DFT results

[r²SCAN] Nb2SnO6 in C2/c: E_f = -2.64 eV per atom
[WC] W3MoO12 in I4mm: E_f = -2.14 eV per atom
[PET-OMat-S (machine-learned potential)] Ga5N2P3 in R3m: E_f = -0.24 eV per atom
[PBEsol] HfNbN in P4/nmm: E_f = -1.21 eV per atom
[MACE-MPA-0 (machine-learned potential)] IrCo2AgAl4 in C2/m, C2/m site ordering: E_f = -0.48 eV per atom
[HSE06] AgAu3In4O8 in R-3m: E_f = -1.03 eV per atom
[RPA@PBEsol] MoMn2B4 in Immm (remark: doubtful: it includes the strain energy of another functional's geometry): E_f = -0.45 eV per atom
[r²SCAN] InSnO3 in P-31m: E_f = -1.62 eV per atom
[r²SCAN] V12As3P in Fm-3: E_f = -0.57 eV per atom
[LDA] ScV2 in P6/mmm: E_f = 0.29 eV per atom
[SCAN] ZrSe in P-62m (remark: doubtful: it includes the strain energy of another functional's geometry): E_f = -1.16 eV per atom
[TM] ZrW2AlC2 in P63/mmc: E_f = -0.39 eV per atom
[MACE-MPA-0 (machine-learned potential)] PtCo2Ni2Si10 in R3m: E_f = -0.43 eV per atom
[PET-MAD-S 1.6 (machine-learned potential)] Hf3Sn in Pm-3n: E_f = -0.25 eV per atom
[PBEsol] Ag5Au7Sb4O16 in P2: E_f = -0.46 eV per atom
[PBEsol] MgCdSn2O6 in R3: E_f = -1.83 eV per atom
[PBEsol] Au2Ga2Se3S in Fmm2: E_f = -0.05 eV per atom
[PBEsol] RuCo2Ni2Al5 in R3m: E_f = -0.63 eV per atom
[PET-OMat-S (machine-learned potential)] sodium thiophosphate in Pmn21: E_f = -0.86 eV per atom
[r²SCAN] copper aluminum telluride in P42/m: E_f = -0.28 eV per atom
[HSE06] HAlSO5 in C2/c: E_f = -1.99 eV per atom
[PBEsol] Cs4Au2PBi in Amm2: E_f = -0.44 eV per atom
[AM05] V4C2GaSn in P-6m2 (remark: doubtful: it includes the strain energy of another functional's geometry): E_f = -0.48 eV per atom
[LDA] Ag3TiF7 in Cm (remark: doubtful: it includes the strain energy of another functional's geometry): E_f = -2.14 eV per atom
[r2SCAN+rVV10] InAlS2 in Pnma: E_f = -0.93 eV per atom
[BLYP] TaNbV2O6 in R3, FM ordering (remark: doubtful: it includes the strain energy of another functional's geometry): E_f = -2.47 eV per atom
[optPBE-vdW] 1T-niobium disulphide: E_f = -1.18 eV per atom [measured: NbS2 (phase not stated): formation enthalpy -356 kJ/mol (298.15 K)]
[r²SCAN] AgHgPS2O2 in C2: E_f = -0.90 eV per atom
[PBEsol] FeAu2Ga in Fm-3m (remark: not the ground state): E_f = 0.06 eV per atom
[PBEsol] TaNbN2 in Pm, Pm-type order, 42% pairs of dissimilar atoms: E_f = -1.37 eV per atom
[PBEsol+D3(BJ)] AgIn in P4mm, initial symmetry P4mm (remark: doubtful: it includes the strain energy of another functional's geometry): E_f = 0.04 eV per atom
[HSE06] Ba2SrAg3In9 in Fmm2 (remark: doubtful: it includes the strain energy of another functional's geometry): E_f = -0.40 eV per atom